Simulation summary

| compound | case | theory | Ge–N distance to the leaving group [Å] | magnitude of the imaginary frequency ν‡ [cm⁻¹] | forming Ge–O bond distance [Å] | entering group–reaction centre–leaving group angle [deg] |
|---|---|---|---|---|---|---|
| fourth transition state in the aqueous cleavage of the Ge-N bond of GeF3-NH2 (a cluster model of the oxidised surface of a nitride of Ge) by H2O2 (keeping its O-O bond) | 3 further explicit waters, etchant at 1 mol/L, associative path; at this point: Ge-O forms | B3LYP-D4/C-PCM | 1.997 | 77 | 3.218 | 83 |